First-principles data

HISS run on Si, zinc–germanium complex (Zn(Si)–Ge(Si)), total magnetic moment 1 μB for q = -1 and 0 μB for q = -2 (remark: such values missed their lab check) finished: classical (Franck-Condon) emission energy for radiative electron capture at charge -1 = 0.33 eV, optical ionization energy (vertical) for electron detrapping from charge -2 = 0.75 eV, vertical photoluminescence energy for hole capture at charge -2 = 0.67 eV, vertical photoionization energy for hole emission from charge state -1 = 1.09 eV
r²SCAN+rVV10 run on clean Au(111), C atom (in C3H9Si; bonded to 3 H and Si; one of 3 alike) of the adsorbed product of the step SiMe3(NMe2) → SiMe3* + NMe2*, surface coverage 0.86 nm⁻² (remark: the real surface's full reconstruction is left out; the product may have lower forms) finished: C-H bond length (min) = 1.09 Å, d_max(C–H) = 1.10 Å, d(C–Si) = 1.87 Å, vertical position with respect to the top non-H surface atom prior to adsorption = 3.3 Å
r²SCAN+rVV10 run on GaN(101̄0) with one F atop each top-layer Ga and one H atop each top-layer N, after 8.1 HF/nm² uptake, 0.99 nm² supercell (remark: a rebuilt layer, which a real surface needn't reach) finished: pre-modification mean Bader charge, lifted surface Ga bonded to 3 added F = 1.80 e, average Bader charge after modification on lifted surface Ga bonded to 3 added F = 2.17 e
harmonic transition-state theory on r²SCAN+rVV10//rev-vdW-DF2 run on Si₃H₈* → SiH₃SiHSiH₃* + H* on Co/Si-terminated CoSi(100) with 2.6 acac per nm², 1.56 nm² cell, acac: acetylacetonate (remark: the same calculation in rev-vdW-DF2 missed its lab check on clean surfaces' barriers; an adsorbate has partly split; it may split as it lands; the slab's lower magnetic state isn't used) finished: log10 k_fwd (s⁻¹) at 200 °C = 11.0, log10 k_fwd (s⁻¹) at 300 °C = 11.4, log10 k_fwd (s⁻¹) at 400 °C = 11.7
PW6B95-D3(BJ)//ωB97X-D3(BJ) run on the gas-phase ligand exchange GeH3CH2CH3 + Zn(C2H5)2 → GeH2(CH2CH3)2 + ZnH(C2H5) (remark: not checked against measurements) finished: ΔHr(T = 298 K) = -11.8 kJ/mol
r²SCAN ΔSCF on HSE06 geometries run on amorphous SiO₂ with an orthorhombic Hf₀.₅Zr₀.₅O₂(100) overlayer, O atom (bonded to 1 H at 0.96 Å, 1 Si at 1.80 Å and 1 Zr at 2.25 Å; bonded to the added H; 0.8 Å into the amorphous SiO2 from the interface) at interstitial H (charge +1; 1.0 Å into the amorphous SiO2 from the interface) in a stack (remark: atoms' shifts narrowly missed their lab check; one small model of the interface; the alloy is an ordered stand-in) finished: O 1s core-level shift relative to the same atom in the defect-free structure = 1.85 eV
DFT (r2SCAN) run on amorphous In-Zn-O with In:Zn = 1:2, O atom (bonded to 3 In and 1 Zn; 3.18 Å from the defect) at an O vacancy with one H 4.2 Å away (charge -1; as H on metal; the missing O was bonded to 2 In and 2 Zn; the metals nearest to the vacant site are In at 1.6 Å, Zn at 2.0 Å, Zn at 2.5 Å, In at 3.1 Å and Zn at 3.3 Å) (remark: such values missed their lab check; a learned potential made the glass; it may ionize in a larger cell; metals trap two of the electrons, and in HSE06 such forms are almost never as stable as charge +1) finished: C_Q (e²qQ/h) of ¹⁷O = 1.81 MHz, ηQ = 0.41
r²SCAN on HSE06 geometries run on ZrHfO₄ (space group Pc, No. 7), hydrogen–aluminum complex (Hᵢ–Al(Zr)), polar orthorhombic phase, Hf and Zr in alternate (001) planes, charge -1, spin 1/2, about C1 symmetry, nucleus: H with 1 O at 0.98 Å and 1 Hf at 2.40 Å, part of the defect, 2.73 Å from the atom with the most spin (remark: this charge is never the stable one) finished: A_iso(¹H) = 18.4 MHz, axial component b of the ¹H hyperfine tensor (with A∥ = a + 2b) = 1.86 MHz, integrated spin magnetization in the atom's Voronoi volume = 0.009 electrons
harmonic transition-state theory on r²SCAN+rVV10//rev-vdW-DF2 run on MoO₂Cl₂* → MoO₂Cl* + Cl* on Mo(321) precovered with 5.4 Si/nm², supercell area of 1.11 nm² (remark: the same calculation in rev-vdW-DF2 missed its lab check on clean surfaces' barriers; it may split as it lands; the barrier may be too high, as the path starts above the reactants' lowest state; may be too fast, as any rise to the separated fragments isn't counted) finished: log10 k_fwd (s⁻¹) at 200 °C = 6.0, log10 k_fwd (s⁻¹) at 300 °C = 7.3, log10 k_fwd (s⁻¹) at 400 °C = 8.2
rev-vdW-DF2 run on dissociation of adsorbed CH₃N(CH₃)CH₂CH₂NCH₃ into CH₃N(CH₃)CH₂CHNCH₃* and H* on Al-terminated Ni₂Al₃(101̄1) (remark: not checked against measurements) finished: surface reaction energy ΔE, each adsorbate in its own cell = -0.21 eV
r²SCAN+rVV10//rev-vdW-DF2 run on CCHCHC* → 2 CHC* on Ir(100) (remark: not checked against measurements) finished: surface reaction energy ΔE, each adsorbate in its own cell = -0.35 eV
optB88-vdW on rev-vdW-DF2 geometries run on pristine AlN(101̄0), ordered monolayer of the carboxylic acid C12H25NO2 (R-COOH → RCOO* + H*, R = 11-aminoundecyl, H* on a surface anion) (remark: not checked against measurements; a small difference, which magnifies errors) finished: incremental reaction energy per added molecule (2.59 → 3.24 nm⁻², negative if exothermic) = -6.2 eV, incremental reaction energy per added molecule (3.24 → 4.32 nm⁻², negative if exothermic) = -3.8 eV